DFT results

When a single W adatom on Ru(0001) with Cu in a quarter of its top layer is calculated with r2SCAN+rVV10 (remark: the program warned about an electronic state; the slab's magnetism may be an artefact; the added element's arrangement is assumed), the closest Ru separation at the energetically most favourable adsorption site is 2.33 Å, the perpendicular height over the clean surface's highest atom, in the most favorable site is 1.55 Å, the Bader charge in the ground-state adsorption site is 0.50 e and the absolute value of the Hirshfeld-projected spin moment on the adatom, most stable site is 0.01 Bohr magnetons.